DFT results

| Formula | Space group | Case | Functional | Remark | Result | experimental value |
|---|---|---|---|---|---|---|
| In4AsSb3 | P-1, #2 | S(As), sublattice concentration 1/4 | DFT-r2SCAN | - | substitution energy -1.1 eV | - |
| Nb2Co | I4/mcm, #140 | (101) facet, film thickness 3.8 Å | DFT-HSE06 | doubtful: it includes the strain energy of another functional's geometry | surface energy σ 2.7 J m-2 | - |
| delafossite copper indium oxide | - | - | DFT-HSE06 | - | incompressibility 139 GPa | - |
| MgPtSn | P-62m, #189 | - | r²SCAN+D3(BJ) | - | near-Fermi-level density of states (DOS, window half-width ≈ 0.2 eV) 0.314 states/eV per atom | - |
| CrPd9Ag2 | P4/mmm | - | BEEF-vdW | not the ground state | near-Fermi-level density of states (DOS, window half-width ≈ 0.4 eV) 1.099 states/eV per atom; electron spin polarization in an energy window around EF 24.15 %; largest single-site spin moment (m_max) 2.849 μB | - |
| HfSeTe | Cm, #8 | - | rev-vdW-DF2 | - | near-Fermi-level density of states (DOS, window half-width ≈ 0.4 eV) 0.211 states/eV per atom | - |
| Ca3MnN3 | Cmcm, #63 | O(N) (5-fold site), sublattice concentration 1/12 | DFT-PBEsol | - | calculated energy separation between the highest filled and lowest empty states 0.000 eV | - |
| SiGe | R3, #146 | - | MN12-SX | - | calculated widest DOS gap near the Fermi level EF 0.778 eV; calculated energy separation between the highest filled and lowest empty states 0.778 eV | Si0.5Ge0.5 (alloy, amorphous): optical gap 1.45 eV (film, hydrogenated a-Si,Ge:H, about 50 at.% Ge, glow discharge, Tauc plot) |
| Ir3ZnGa2 | P4/mmm | (110) surface, 4.3 Å film | TM | - | work function 5.0 eV | - |
| NiAu2Zn3 | - | (101) film, about 9 Å thick (on the ordered crystal's own axes), with Pt for the outermost Au | HSE03 | - | work function 4.6 eV | - |
| chalcopyrite ZnSiAs2 | I-42d | Hf substituting for Zn, 25% Hf | DFT-HSE06 | doubtful: the cells may be in different spin or electronic states, so their differences needn't come from the stated change | calculated widest DOS gap near the Fermi level EF 1.252 eV | undoped ZnSiAs2 (chalcopyrite, I-42d): band gap 1.7 eV (298 K) |
| Pb6S2Se3Te | P3m1, #156 | neutral V(Pb) (site 6 of 6), 36-site supercell, all Δμ = 0 relative to the elemental phases | DFT-r2SCAN | - | formation energy 2.4 eV | - |
| W3Mo3RuIr | R3, #146 | Pt(Ir), sublattice concentration 1/4 | DFT (LDA) | - | near-Fermi-level density of states (DOS, window half-width ≈ 0.4 eV) 1.021 states/eV per atom | - |
| TiCu5 | F-43m, #216 | - | SevenNet-l3i5 (machine-learned potential) | - | cell volume per atom 13 Å^3/atom | - |
| Al4InGaSe6 | Cm | - | HSE06+D3 | - | cell volume per atom 26 Å^3/atom | - |
| WRu2Si | - | (110) film, about 8 Å thick (on the ordered crystal's own axes) | DFT-HSE06 | - | work function 4.7 eV | - |
| Rb5H3Cl2 | C2/m, #12 | - | DFT-HSE06 | - | calculated widest DOS gap near the Fermi level EF 4.114 eV; calculated energy separation between the highest filled and lowest empty states 4.114 eV | - |
| L12 Mn3Ge | - | Co(Ge), sublattice concentration 1/8 | DFT-PBEsol | doubtful | near-Fermi-level density of states (DOS, window half-width ≈ 0.4 eV) 1.142 states/eV per atom; electron spin polarization in an energy window around EF 40.49 %; net spin magnetic moment per cell 35.01 μB; largest single-site spin moment (m_max) 1.834 μB | - |
| RhIr2Te6 | C2/m | - | HISS | - | near-Fermi-level density of states (DOS, window half-width ≈ 0.2 eV) 0.165 states/eV per atom | - |
| C14 TaV2 | - | - | DFT-HSE06 | - | near-Fermi-level density of states (DOS, window half-width ≈ 0.4 eV) 0.687 states/eV per atom | - |
| Zr3IrNi2Zn3 | P-62m | - | DFT-r2SCAN | - | near-Fermi-level density of states (DOS, window half-width ≈ 0.2 eV) 0.678 states/eV per atom | - |
| cubic perovskite cesium cadmium trichloride | - | neutral V(Cd), 40-site supercell, all Δμ = 0 relative to the elemental phases | SevenNet-l3i5 (machine-learned potential) | - | formation energy 2.8 eV | - |
| Cr4NiGaS8 | I-4m2, #119 | As(S) (next to 3 Cr and 1 Ni), sublattice concentration 1/16 | DFT-PBEsol | - | near-Fermi-level density of states (DOS, window half-width ≈ 0.4 eV) 0.421 states/eV per atom; electron spin polarization in an energy window around EF 33.52 %; net spin magnetic moment per cell 20.12 μB; largest single-site spin moment (m_max) 2.650 μB | - |
| SrGeF | - | slab cut parallel to the (11-20) plane, ~8 Å thick, indexed on the ordered crystal's axes, outermost Ge replaced by Pb | BLYP | - | E_vac − E_CBM 2.5 eV | - |